{"compound": "amine-functionalized monoclinic HfO2(001) bearing 3.8 bridging NH2 and 3.8 bridging OH groups per square nanometer", "system": "reaction O-H* + MoCl5 → O-MoCl4* + HCl, cell footprint 1.06 nm², gas pressure set to 10 Pa", "method": "transition-state theory on optB88-vdW//r2SCAN+rVV10", "remark": "r2SCAN+rVV10 missed its lab check on sticking probabilities; the adsorbed molecule has a nearly broken bond; the slab has a lower form; with estimated vibrations", "Arrhenius activation energy of the reaction from the adsorbed state (250 °C) [eV]": 0.53, "log10 of the rate constant of the reaction from the adsorbed state in s⁻¹ (250 °C)": 8.6}
{"compound": "α-cristobalite SiO2(101) surface with a single-silanol density of 4.9 nm⁻²", "system": "reaction O-H* + HfCl4 → O-HfCl3* + HCl at a full inhibitor layer of (dimethylamino)trimethylsilane (bound by SiMe3(NMe2) + H* → SiC3H9* + C2H7N; 2.5 per nm²), less one molecule per cell,, cell footprint 1.63 nm², gas pressure set to 10 Pa", "method": "transition-state theory on HSE06-D3(BJ)//r2SCAN+rVV10", "remark": "not checked against measurements; from a constrained structure, not a true saddle; with estimated vibrations", "Arrhenius activation energy of the reaction from the adsorbed state (250 °C) [eV]": 0.68, "log10 of the rate constant of the reaction from the adsorbed state in s⁻¹ (250 °C)": 6.6, "log10 of the reaction probability per collision (250 °C)": -0.2}
{"compound": "bare TiN(100)", "system": "reaction Mo(CO)6 → Mo(CO)5* + CO* at a full inhibitor layer of aniline (bound by aniline → C6H6N* + ½ H2; 4.5 per nm²), 1.78 nm² cell, gas at 10 Pa", "method": "transition-state theory on r2SCAN+rVV10", "remark": "not checked against measurements; from a constrained structure, not a true saddle; the inhibitors move aside, over an unknown barrier; with estimated vibrations", "Arrhenius activation energy of the reaction from the adsorbed state (250 °C) [eV]": 4.01, "log10 of the prefactor of the reaction from the adsorbed state in s⁻¹ (250 °C)": 10.6, "log10 of the rate constant of the reaction from the adsorbed state in s⁻¹ (250 °C)": -28.1, "log10 of the reaction probability per collision (250 °C)": -42.5}
{"compound": "bare W(110)", "system": "reaction Hf(NMe2)4 → C8H23HfN4* + H* (by C-H scission; Hf(NMe2)4 = tetrakis(dimethylamido)hafnium) at a full inhibitor layer of acetone (bound by acetone → C3H5O* + ½ H2; 4.7 per nm²), less one molecule per cell,, 1.48 nm² cell, gas at 10 Pa", "method": "transition-state theory on optB88-vdW//r2SCAN+rVV10", "remark": "not checked against measurements; with estimated vibrations", "Arrhenius activation energy of the reaction from the adsorbed state (250 °C) [eV]": 0.67, "log10 of the rate constant of the reaction from the adsorbed state in s⁻¹ (250 °C)": 2.1, "log10 of the reverse rate constant in s⁻¹ (250 °C)": 7.3, "log10 of the reaction probability per collision (250 °C)": -7.5}